Calculations on ScFe2Ga [No. 51] with r²SCAN yield a spectral extent of optical hyperbolicity of 0.00 eV and a mean imaginary dielectric constant ε₂ due to interband transitions at wavelengths of 800 to 2500 nm of 37.